First-principles data

When the aqueous cleavage of the Ge-Sn bond of GeF3-SnH3 (a cluster model of GeSn) by HF2⁻ (3 further explicit waters, etchant at 1 mol/L, associative path) is calculated with r2SCAN-D4/SMD//B3LYP-D4 (remark: this method missed its lab check), the ΔG_RC relative to isolated reactants (T = 25 °C) is 20.1 kJ/mol, the free energy of TS1 (Ge–F formation with H transfer) relative to the isolated reactants at 25 °C is 21.7 kJ/mol, the G(first intermediate, adduct) − G(separated reactants) at 25 °C is -4.3 kJ/mol, the relative Gibbs energy of TS2 (Ge-F formation and H transfer, 25 °C, separated reactants = 0) is 12.9 kJ/mol, the Gibbs free energy of the second intermediate (adduct) relative to the separated reactants at 25 °C is 2.8 kJ/mol and the TS3 free energy vs. free reactants (Ge-Sn bond rupture, 25 °C) is 88.4 kJ/mol.
We ran PBE0-D3(BJ)/SMD//B3LYP-D4 on HF2⁻-induced splitting of Si(GeH3)3-GeH3 (SiGe model cluster) at its Si–Ge bond under aqueous conditions (3 added explicit waters, c(etchant) = 1 mol/L, along the associative path) (remark: this method missed its lab check) and found that its ΔG_RC relative to isolated reactants (T = 25 °C) is 29.6 kJ/mol, its G(TS1) − ΣG(isolated reactants) at 25 °C (Si–F bond formation and 2 H transfers) is 78.7 kJ/mol, its G(first intermediate, adduct) − G(separated reactants) at 25 °C is 74.3 kJ/mol, its ΔG(isolated reactants → transition state 2) for cleavage of the Si–Ge bond at 25 °C is 112.9 kJ/mol, its relative free energy of the bond-cleaved second intermediate bearing a new group on its center (25 °C, sum of isolated reactants set to zero) is 101.5 kJ/mol and its ΔG(separated reactants → product complex) at 25 °C is 8.2 kJ/mol.
When the aqueous cleavage of the Ti-N bond of Ti(OH)3-NHTi(OH)3 (a cluster model of the oxidised surface of a nitride of Ti) by acetic acid (3 additional explicit water molecules, 1 M etchant, pathway in which the metal first binds the incoming group) is calculated with LC-ωPBE-D3(BJ)/SMD//B3LYP-D4 (remark: this method missed its lab check; includes the metal's uptake of water; the metal may hold too few waters; forms with a further bridge, which can be much lower, were left out), the ΔG_RC relative to isolated reactants (T = 25 °C) is -11.9 kJ/mol, the ΔG‡(TS1) vs. separated reactants (Ti–O formation, 25 °C) is 1.7 kJ/mol, the G(intermediate) − G(separated reactants) at 25 °C (bond intact, new non-aqua ligand on the metal) is -21.3 kJ/mol, the ΔG(isolated reactants → transition state 2) for cleavage of the Ti–N bond at 25 °C is 4.2 kJ/mol and the ΔG(separated reactants → product complex) at 25 °C is -70.6 kJ/mol.
We ran DLPNO-CCSD(T)/CBS//B3LYP-D4 plus ωB97M-V/SMD solvation on the aqueous cleavage of the In-As bond of In(OH)2(H2O)-AsH2 (a cluster model of InAs) by OH⁻ (3 further explicit waters, etchant at 1 mol/L, hydrolysis) (remark: this method missed its lab check; includes the metal's uptake of water; the metal may hold too few waters) and found that its ΔG_RC relative to isolated reactants (T = 25 °C) is -36.9 kJ/mol, its Gibbs energy of the intermediate relative to the separated reactants (with the bond broken and no new group other than water on the metal, 25 °C) is 64.2 kJ/mol, its ΔG‡(TS2, H transfer) measured from the separated reactants at 25 °C is 76.7 kJ/mol and its ΔG(separated reactants → product complex) at 25 °C is 7.1 kJ/mol.
When aqueous-phase OH⁻ attack cleaving the Sn–N linkage of the Sn(OH)3-NHSn(OH)3 cluster representing an oxidized tin nitride surface (1 M etchant, +3 explicit H2O, hydrolytic cleavage) is calculated with LC-ωPBE-D3(BJ)/SMD//B3LYP-D4 (remark: this method missed its lab check; includes the metal's uptake of water; the metal may hold too few waters; forms with a further bridge, which can be much lower, were left out), the ΔG_RC relative to isolated reactants (T = 25 °C) is -128.1 kJ/mol, the Gibbs energy of activation Δ‡G from separated reactants (tin–nitrogen bond cleavage, T = 25 °C) is -73.8 kJ/mol and the ΔG(separated reactants → product complex) at 25 °C is -127.1 kJ/mol.
We ran ωB97M-V/C-PCM//B3LYP-D4 on aqueous Si–N bond cleavage in Si(NH2)2F-NH2 (Si3N4 cluster model) by H2O with the assistance of H3PO4 (3 added explicit waters, c(etchant) = 1 mol/L, along the associative path) (remark: this method missed its lab check) and found that its ΔG_RC relative to isolated reactants (T = 25 °C) is 12.2 kJ/mol, its ΔG‡(TS1) vs. separated reactants (Si–O formation, 25 °C) is 28.4 kJ/mol, its G(first intermediate, adduct) − G(separated reactants) at 25 °C is 6.3 kJ/mol, its Gibbs free energy of the second intermediate (adduct) relative to the separated reactants at 25 °C is 13.8 kJ/mol, its free energy at 25 °C of the second activated complex (2 hydrogen transfers) relative to the sum of the individual reactant free energies is 16.6 kJ/mol and its ΔG(INT3, adduct) vs. separated reactants at 25 °C is -60.1 kJ/mol.
We ran ωB97M-V/C-PCM//B3LYP-D4 on the aqueous cleavage of the Si-Ge bond of Si(GeH3)(OH)2-GeH3 (a cluster model of SiGe) by OH⁻ (3 further explicit waters, etchant at 1 mol/L, associative path) (remark: this method missed its lab check) and found that its ΔG_RC relative to isolated reactants (T = 25 °C) is -18.3 kJ/mol, its ΔG‡(TS1) vs. separated reactants (Si–O formation, 25 °C) is 26.1 kJ/mol, its G(first intermediate, adduct) − G(separated reactants) at 25 °C is -9.6 kJ/mol, its relative free energy of the bond-cleaved second intermediate bearing a new group on its center (25 °C, sum of isolated reactants set to zero) is -58.4 kJ/mol, its Gibbs free energy of TS3 (H transfer) relative to the separated reactants at 25 °C is -36.9 kJ/mol and its ΔG(separated reactants → product complex) at 25 °C is -111.1 kJ/mol.
When the aqueous cleavage of the Si-Si bond of Si(OSiH3)(SiH3)(OH)-SiH3 (a cluster model of silicon with oxygen) by F⁻ (3 added explicit waters, c(etchant) = 1 mol/L, along the associative path) is calculated with LC-ωPBE-D3(BJ)/SMD//B3LYP-D4 (remark: this method missed its lab check), the ΔG_RC relative to isolated reactants (T = 25 °C) is 22.1 kJ/mol, the ΔG‡(TS1) vs. separated reactants (Si–F formation, 25 °C) is 55.4 kJ/mol, the G_rel of the intermediate (adduct, 25 °C, separated reactants as reference) is 34.0 kJ/mol, the TS2 free energy referenced to the infinitely separated reactants (Si–Si bond rupture and H transfer, 25 °C) is 64.8 kJ/mol and the ΔG(separated reactants → product complex) at 25 °C is -67.6 kJ/mol.
We ran LC-ωPBE-D3(BJ)/SMD//B3LYP-D4 on the aqueous cleavage of the Si-N bond of SiF3-NHSiH3 (a cluster model of silicon nitride) by water (helped by H2SO4) (3 further explicit waters, etchant at 1 mol/L, its parts already together, associative path) (remark: this method missed its lab check) and found that its ΔG_RC relative to isolated reactants (T = 25 °C) is 27.0 kJ/mol, its ΔG‡(TS1) vs. separated reactants (Si–O formation, 25 °C) is 44.7 kJ/mol, its G(first intermediate, adduct) − G(separated reactants) at 25 °C is 19.2 kJ/mol, its ΔG‡(TS2, H transfer) measured from the separated reactants at 25 °C is 21.5 kJ/mol, its Gibbs free energy of the second intermediate (adduct) relative to the separated reactants at 25 °C is 13.6 kJ/mol and its Gibbs free energy of TS3 (Si-O bond formation) relative to the separated reactants at 25 °C is 21.2 kJ/mol.
We ran r2SCAN-D4/SMD//B3LYP-D4 on the aqueous Si(OSiH3)(OH)2-OH + HF reaction (Si–O cleavage, SiO2 cluster model) (3 added explicit waters, c(etchant) = 1 mol/L, along the associative path) (remark: this method missed its lab check) and found that its ΔG_RC relative to isolated reactants (T = 25 °C) is 10.7 kJ/mol, its G(TS1) − ΣG(isolated reactants) at 25 °C (Si–F bond formation and 2 H transfers) is 47.3 kJ/mol, its G(first intermediate, adduct) − G(separated reactants) at 25 °C is 33.7 kJ/mol, its ΔG‡(TS2, H transfer) measured from the separated reactants at 25 °C is 38.9 kJ/mol, its Gibbs free energy of the second intermediate (adduct) relative to the separated reactants at 25 °C is 15.3 kJ/mol and its ΔG(INT3, adduct) vs. separated reactants at 25 °C is 17.1 kJ/mol.
We ran r2SCAN-D4/SMD//B3LYP-D4 on the aqueous cleavage of the Si-O bond of Si(CH3)(OH)2-OH (a cluster model of a low-k organosilicate) by HF2⁻ (3 further explicit waters, etchant at 1 mol/L, associative path) (remark: this method missed its lab check) and found that its ΔG_RC relative to isolated reactants (T = 25 °C) is 2.0 kJ/mol, its free energy of TS1 (Si–F formation with H transfer) relative to the isolated reactants at 25 °C is 56.3 kJ/mol, its G(first intermediate, adduct) − G(separated reactants) at 25 °C is 38.9 kJ/mol, its free energy at 25 °C of the second activated complex (2 hydrogen transfers) relative to the sum of the individual reactant free energies is 41.5 kJ/mol, its Gibbs free energy of the second intermediate (adduct) relative to the separated reactants at 25 °C is 35.6 kJ/mol and its ΔG(INT3, adduct) vs. separated reactants at 25 °C is 33.0 kJ/mol.
We ran r2SCAN-D4/SMD//B3LYP-D4 on the aqueous cleavage of the Si-As bond of SiH2(OH)-AsH2 (a cluster model of arsenic-doped silicon) by F⁻ (3 added explicit waters, c(etchant) = 1 mol/L, along the associative path) (remark: this method missed its lab check) and found that its ΔG_RC relative to isolated reactants (T = 25 °C) is 15.7 kJ/mol, its ΔG‡(TS1) vs. separated reactants (Si–F formation, 25 °C) is 39.2 kJ/mol, its G(first intermediate, adduct) − G(separated reactants) at 25 °C is 22.5 kJ/mol, its ΔG(isolated reactants → transition state 2) for cleavage of the Si–As bond at 25 °C is 30.1 kJ/mol, its relative free energy of the bond-cleaved second intermediate bearing a new group on its center (25 °C, sum of isolated reactants set to zero) is 16.9 kJ/mol and its Gibbs free energy of TS3 (H transfer) relative to the separated reactants at 25 °C is 12.4 kJ/mol.
We ran ωB97M-V/SMD//B3LYP-D4 on the aqueous cleavage of the Si-O bond of C8H24O4Si4 (SMILES C[Si]1(C)O[Si](C)(C)O[Si:1](C)(C)[O:2][Si](C)(C)O1, between its mapped atoms) by acid hydrolysis with H3O⁺ (3 added explicit waters, c(etchant) = 1 mol/L, along the associative path) (remark: this method missed its lab check; probably too high, as the hydronium must stay beside the bond) and found that its ΔG_RC relative to isolated reactants (T = 25 °C) is 26.2 kJ/mol, its G_rel of the intermediate (adduct, 25 °C, separated reactants as reference) is 87.2 kJ/mol, its ΔG‡ of the second TS (Si–O scission with H transfer, 25 °C) measured from the separated reactants is 95.4 kJ/mol and its ΔG(separated reactants → product complex) at 25 °C is 45.1 kJ/mol.
We ran LC-ωPBE-D3(BJ)/SMD//B3LYP-D4 on the aqueous Al(OH)2(H2O)-NHAl(OH)2(H2O) + HBr reaction (Al–N cleavage, AlN cluster model) (3 additional explicit water molecules, 1 M preassociated etchant, direct pathway without adduct formation) (remark: this method missed its lab check; includes the metal's uptake of water; the metal may hold too few waters; forms with a further bridge, which can be much lower, were left out) and found that its ΔG_RC relative to isolated reactants (T = 25 °C) is -33.4 kJ/mol, its G(TS) − G(separated reactants) at 25 °C for forming Al-Br and breaking Al-N is 34.9 kJ/mol and its ΔG(separated reactants → product complex) at 25 °C is -55.4 kJ/mol.
When the aqueous oxidation of the Si-Ge bond of Si(GeH3)(OH)2-GeH3 (a cluster model of SiGe) by H2O2 with H3O⁺ (3 further explicit waters, etchant at 1 mol/L, its parts already together, multistep oxidation) is calculated with ωB97M-V/SMD//B3LYP-D4 (remark: this method missed its lab check), the ΔG_RC relative to isolated reactants (T = 25 °C) is 7.6 kJ/mol, the G(TS1) − ΣG(isolated reactants) at 25 °C (Si–O bond formation and 2 H transfers) is 53.7 kJ/mol, the G_rel of the intermediate (adduct, 25 °C, separated reactants as reference) is 48.7 kJ/mol, the ΔG‡ of TS2 measured from the separated reactants at 25 °C (Ge–O formation with Si–Ge and O–O scission and H transfer) is 79.9 kJ/mol and the ΔG(separated reactants → product complex) at 25 °C is -467.7 kJ/mol.
We ran LC-ωPBE-D3(BJ)/SMD//B3LYP-D4 on the aqueous cleavage of the Si-Si bond of Si(OSiH3)3-SiH3 (a cluster model of silicon under its native oxide) by F⁻ (3 added explicit waters, c(etchant) = 1 mol/L, along the associative path) (remark: this method missed its lab check) and found that its ΔG_RC relative to isolated reactants (T = 25 °C) is 49.0 kJ/mol, its G(first intermediate, adduct) − G(separated reactants) at 25 °C is 38.0 kJ/mol, its ΔG(TS2, Si–Si cleavage) vs. separated reactants at 25 °C is 83.3 kJ/mol, its relative free energy of the bond-cleaved second intermediate bearing a new group on its center (25 °C, sum of isolated reactants set to zero) is 65.8 kJ/mol, its Gibbs free energy of TS3 (H transfer) relative to the separated reactants at 25 °C is 81.8 kJ/mol and its ΔG(separated reactants → product complex) at 25 °C is -66.2 kJ/mol.
When the aqueous oxidation of the Ge-Si bond of GeH2(SiH3)-SiH3 (a cluster model of SiGe) by peracetic acid with HF (one-step oxidation by 1 molar preassociated etchant with 3 added explicit waters) is calculated with PBE0-D3(BJ)/SMD//B3LYP-D4 (remark: this method missed its lab check), the ΔG_RC relative to isolated reactants (T = 25 °C) is 19.3 kJ/mol, the Gibbs energy of the transition state relative to the separated reactants (Ge-O forms, Si-O forms, Ge-Si breaks, O-O breaks and 2 H transfers, 25 °C) is 97.4 kJ/mol and the ΔG(separated reactants → product complex) at 25 °C is -386.8 kJ/mol.
We ran ωB97M-V/C-PCM//B3LYP-D4 on HF2⁻-induced splitting of Si(OSiH3)2(OH)-OH (SiO2 model cluster) at its Si–O bond under aqueous conditions (3 added explicit waters, c(etchant) = 1 mol/L, along the associative path) (remark: this method missed its lab check) and found that its ΔG_RC relative to isolated reactants (T = 25 °C) is 11.9 kJ/mol, its ΔG‡(TS1) vs. separated reactants (Si–F formation, 25 °C) is 52.9 kJ/mol, its G(first intermediate, adduct) − G(separated reactants) at 25 °C is 30.8 kJ/mol, its free energy at 25 °C of the second activated complex (2 hydrogen transfers) relative to the sum of the individual reactant free energies is 43.0 kJ/mol, its Gibbs free energy of the second intermediate (adduct) relative to the separated reactants at 25 °C is 33.7 kJ/mol and its ΔG(separated reactants → product complex) at 25 °C is 17.7 kJ/mol.
When the aqueous oxidation of the Si-As bond of SiH2(OH)-AsH2 (a cluster model of arsenic-doped silicon) by peracetic acid (reactants plus 3 explicit H2O, etchant conc. 1 M, multistep oxidative route) is calculated with PBE0-D3(BJ)/SMD//B3LYP-D4 (remark: this method missed its lab check), the ΔG_RC relative to isolated reactants (T = 25 °C) is 16.3 kJ/mol, the Gibbs energy of the first transition state relative to the separated reactants (As-O forms and O-O breaks, 25 °C) is 73.3 kJ/mol, the Gibbs energy of the first intermediate relative to the separated reactants (with the bond whole after the oxidant has split, 25 °C) is -236.6 kJ/mol, the ΔG of TS2 vs. separated reactants (Si–O formation, 25 °C) is -220.1 kJ/mol, the Gibbs energy of the second intermediate relative to the separated reactants (adduct after the oxidant has split, 25 °C) is -244.7 kJ/mol and the TS3 free energy vs. free reactants (Si-As bond rupture, 25 °C) is -226.9 kJ/mol.
We ran ωB97M-V/SMD//B3LYP-D4 on Ge–Si bond oxidation by peracetic acid in water (GeH(GeH3)2–SiH3 cluster model of SiGe) (3 additional explicit water molecules, 1 M etchant, single-step oxidation) (remark: this method missed its lab check) and found that its ΔG_RC relative to isolated reactants (T = 25 °C) is 19.5 kJ/mol, its Gibbs energy of the transition state relative to the separated reactants (Ge-O forms, Si-O forms, Ge-Si breaks, O-O breaks and 4 H transfers, 25 °C) is 110.3 kJ/mol and its ΔG(separated reactants → product complex) at 25 °C is -398.0 kJ/mol.
We ran ωB97M-V/C-PCM//B3LYP-D4 on the aqueous-phase reaction SiH(GeH3)(SiH3)-SiH3 + H2O (Si–Si cleavage, SiGe cluster model) (direct reaction in pure water with 3 more waters included explicitly, no intermediate adduct) (remark: this method missed its lab check) and found that its ΔG_RC relative to isolated reactants (T = 25 °C) is 34.6 kJ/mol, its Gibbs free energy of the transition state (Si–O formation, Si–Si cleavage and 4 H transfers) relative to the separated reactants at 25 °C is 153.6 kJ/mol and its ΔG(separated reactants → product complex) at 25 °C is -31.0 kJ/mol.
We ran ωB97M-V/SMD//B3LYP-D4 on HF2⁻-induced splitting of Sn(OH)3-OSn(OH)3 (SnO2 model cluster) at its Sn–O bond under aqueous conditions (3 additional explicit water molecules, 1 M etchant, pathway in which the metal first binds the incoming group) (remark: this method missed its lab check; includes the metal's uptake of water; the metal may hold too few waters; forms with a further bridge, which can be much lower, were left out) and found that its ΔG_RC relative to isolated reactants (T = 25 °C) is -50.7 kJ/mol, its free energy of TS1 (Sn–F formation with H transfer) relative to the isolated reactants at 25 °C is -39.1 kJ/mol, its relative Gibbs energy of intermediate 1 (bond intact, new group other than H2O on the metal center, 25 °C, separated reactants = 0) is -89.1 kJ/mol, its relative Gibbs energy of TS2 (Sn-F formation and H transfer, 25 °C, separated reactants = 0) is -54.9 kJ/mol, its Gibbs energy of the 2nd intermediate with respect to the infinitely separated reactants at 25 °C (bond retained, new group other than water coordinated to the metal) is -124.7 kJ/mol and its TS3 free energy vs. free reactants (Sn-O bond rupture, 25 °C) is -80.9 kJ/mol.
When the aqueous cleavage of the Si-O bond of Si(CH3)3-OSi(OH)3 (a cluster model of a silylated oxide or low-k film) by water (helped by ethylenediamine) (3 added explicit waters, c(etchant) = 1 mol/L, along the associative path) is calculated with LC-ωPBE-D3(BJ)/SMD//B3LYP-D4 (remark: this method missed its lab check), the ΔG_RC relative to isolated reactants (T = 25 °C) is 0.5 kJ/mol, the ΔG‡(TS1) vs. separated reactants (Si–O formation, 25 °C) is 87.6 kJ/mol, the G_rel of the intermediate (adduct, 25 °C, separated reactants as reference) is 73.9 kJ/mol, the ΔG(isolated reactants → transition state 2) for cleavage of the Si–O bond at 25 °C is 77.7 kJ/mol and the ΔG(separated reactants → product complex) at 25 °C is 15.7 kJ/mol.
We ran ωB97M-V/SMD//B3LYP-D4 on OH⁻-induced splitting of Ga(OH)2(H2O)-AsH2 (GaAs model cluster) at its Ga–As bond under aqueous conditions (1 further explicit water, etchant at 1 mol/L, hydrolysis) (remark: this method missed its lab check; includes the metal's uptake of water; the metal may hold too few waters; with so few waters the separated reactants lie too high, so the etchant seems too reactive) and found that its ΔG_RC relative to isolated reactants (T = 25 °C) is -67.5 kJ/mol, its Gibbs free energy change from the isolated reactants to the first transition state, where the gallium–oxygen bond forms and the gallium–arsenic bond breaks, at 25 °C is 21.7 kJ/mol, its Gibbs energy of the intermediate relative to the separated reactants (with the bond broken and no new group other than water on the metal, 25 °C) is 7.2 kJ/mol and its ΔG(separated reactants → product complex) at 25 °C is -68.8 kJ/mol.
We ran ωB97M-V/C-PCM//B3LYP-D4 on the aqueous Si(SiH3)3–F + H3O⁺ acid hydrolysis reaction (Si–F cleavage, cluster model of Si following a halogen etch) (3 additional explicit water molecules, 1 M etchant, direct pathway without adduct formation) (remark: this method missed its lab check; probably too high, as the hydronium must stay beside the bond) and found that its ΔG_RC relative to isolated reactants (T = 25 °C) is 43.4 kJ/mol and its ΔG(separated reactants → product complex) at 25 °C is 73.9 kJ/mol.
We ran ωB97M-V/C-PCM//B3LYP-D4 on the aqueous-phase reaction of HF plus H3O⁺ with the zirconium silicate model cluster Zr(OH)3–OSi(OH)3 that breaks the Zr–O bond (with 3 extra waters treated explicitly, 1 mol L⁻¹ preassembled etchant, metal first coordinates the incoming group) (remark: this method missed its lab check; includes the metal's uptake of water; the metal may hold too few waters; forms with a further bridge, which can be much lower, were left out) and found that its ΔG_RC relative to isolated reactants (T = 25 °C) is -91.5 kJ/mol, its ΔG‡(TS1) vs. separated reactants (Zr–F formation, 25 °C) is -61.6 kJ/mol, its relative Gibbs energy of intermediate 1 (bond intact, new group other than H2O on the metal center, 25 °C, separated reactants = 0) is -150.8 kJ/mol, its free energy at 25 °C of the second activated complex (2 hydrogen transfers) relative to the sum of the individual reactant free energies is -98.0 kJ/mol, its Gibbs energy of the 2nd intermediate with respect to the infinitely separated reactants at 25 °C (bond retained, new group other than water coordinated to the metal) is -112.8 kJ/mol and its TS3 free energy vs. free reactants (Zr-O bond rupture, 25 °C) is -60.4 kJ/mol.
We ran r2SCAN-D4/SMD//B3LYP-D4 on Si–Ge bond oxidation by peracetic acid in water (Si(GeH3)2(OH)–GeH3 cluster model of SiGe) (reactants plus 3 explicit H2O, etchant conc. 1 M, multistep oxidative route) (remark: this method missed its lab check) and found that its ΔG_RC relative to isolated reactants (T = 25 °C) is 17.7 kJ/mol, its G(TS1) − ΣG(isolated reactants) at 25 °C (Si–O bond formation and 2 H transfers) is 66.8 kJ/mol, its G_rel of the intermediate (adduct, 25 °C, separated reactants as reference) is 56.6 kJ/mol, its G_rel of TS2 (Ge–O formation, Si–Ge and O–O scission, 25 °C, zero at isolated reactants) is 48.8 kJ/mol and its ΔG(separated reactants → product complex) at 25 °C is -422.9 kJ/mol.
We ran ωB97M-V/SMD//B3LYP-D4 on Y-O bond breaking by HF(aq) plus H3O⁺(aq) in Y2O3 modeled as an YCl2(H2O)-OY(OH)2(H2O) cluster (with 3 extra waters treated explicitly, 1 mol L⁻¹ preassembled etchant, metal first coordinates the incoming group) (remark: this method missed its lab check; includes the metal's uptake of water; the metal may hold too few waters; forms with a further bridge, which can be much lower, were left out) and found that its ΔG_RC relative to isolated reactants (T = 25 °C) is -200.3 kJ/mol, its ΔG‡(TS1) vs. separated reactants (Y–F formation, 25 °C) is -183.7 kJ/mol, its G(intermediate) − G(separated reactants) at 25 °C (bond intact, new non-aqua ligand on the metal) is -232.2 kJ/mol, its ΔG(isolated reactants → transition state 2) for cleavage of the Y–O bond at 25 °C is -171.2 kJ/mol and its ΔG(separated reactants → product complex) at 25 °C is -181.0 kJ/mol.
When HF2⁻ attack in aqueous solution that breaks the Si–Si bond of SiF-Si at a (111)-type corner of a ten-atom silicon cage passivated with hydrogen (3 added explicit waters, c(etchant) = 1 mol/L, along the associative path) is calculated with ωB97M-V/C-PCM//B3LYP-D4 (remark: this method missed its lab check), the ΔG_RC relative to isolated reactants (T = 25 °C) is 37.0 kJ/mol, the ΔG‡(TS1) vs. separated reactants (Si–F formation, 25 °C) is 51.9 kJ/mol, the G(first intermediate, adduct) − G(separated reactants) at 25 °C is 35.0 kJ/mol, the relative free energy of the bond-cleaved second intermediate bearing a new group on its center (25 °C, sum of isolated reactants set to zero) is 63.9 kJ/mol, the free energy of the third transition state (2 hydrogen transfers) relative to the isolated reactants at 25 °C is 88.6 kJ/mol and the ΔG(separated reactants → product complex) at 25 °C is -83.5 kJ/mol.
We ran ωB97M-V/C-PCM//B3LYP-D4 on the aqueous cleavage of the Ge-Ge bond of Ge(GeH3)2(OH)-GeH3 (a cluster model of germanium) by water (3 further explicit waters, in pure water, direct path with no adduct) (remark: this method missed its lab check) and found that its ΔG_RC relative to isolated reactants (T = 25 °C) is 18.3 kJ/mol, its ΔG of the intermediate vs. separated reactants (bond broken, new group bound to the center, 25 °C) is 138.6 kJ/mol and its ΔG(separated reactants → product complex) at 25 °C is 22.5 kJ/mol.
When aqueous Si–O hydrolysis (cluster: Si(OSiH3)2(OH)-OSiH3, model for: SiO2, reagent: H2O, assisting species: H3PO4) (3 added explicit waters, c(etchant) = 1 mol/L, along the associative path) is calculated with ωB97M-V/SMD//B3LYP-D4 (remark: this method missed its lab check), the ΔG_RC relative to isolated reactants (T = 25 °C) is 36.0 kJ/mol, the ΔG‡(TS1) vs. separated reactants (Si–O formation, 25 °C) is 58.1 kJ/mol, the G_rel of the intermediate (adduct, 25 °C, separated reactants as reference) is 58.0 kJ/mol, the Gibbs free energy of TS2 (Si–O bond cleavage with 2 H transfers) relative to the separated reactants at 25 °C is 71.8 kJ/mol and the ΔG(separated reactants → product complex) at 25 °C is 27.5 kJ/mol.
We ran PBE0-D3(BJ)/SMD//B3LYP-D4 on the aqueous cleavage of the Ge-F bond of [GeF5-F]²⁻ by water (helped by HF) (3 additional explicit water molecules, 1 M etchant, dissociative pathway) (remark: this method missed its lab check; continuum solvation is poor at so high a charge) and found that its ΔG_RC relative to isolated reactants (T = 25 °C) is 8.2 kJ/mol, its Gibbs energy of the first transition state relative to the separated reactants (Ge-F breaks and H transfer, 25 °C) is 79.0 kJ/mol, its free energy of the bond-cleaved intermediate (no replacement group bound) with respect to the isolated reactants at 25 °C is 68.7 kJ/mol and its ΔG(separated reactants → product complex) at 25 °C is 23.1 kJ/mol.